LAK with a full core hole on r2SCAN geometries predicts that an O atom (neighbours Ga at 1.83 Å (which has 4 O), Zn at 1.91 Å (5 O), In at 2.14 Å (5 O)) in amorphous InGaZnO4 cooled from the melt at 3 K/ps (pristine structure from quench run 1, 1 eV line broadening, absolute energy scale set by the measured peak of ZnO) (remark: such values missed their lab check; a learned potential made the glass) has an onset of the O K-edge absorption (where the cross-section reaches 0.25 Mb) of 532.22 eV, a centroid of the O K-edge absorption (over 528 to 548 eV) of 538.62 eV and a peak energy of the O K-edge absorption (the only peak) of 534.0 eV.